[a learned potential (on structures that it relaxed and DFT didn't)] AgCsBr2 [Cmcm, #63], ion: Ag, by: vacancy, directions: 1: E_m(V_Ag) along the lowest-barrier path (MLIP) = 0.41 eV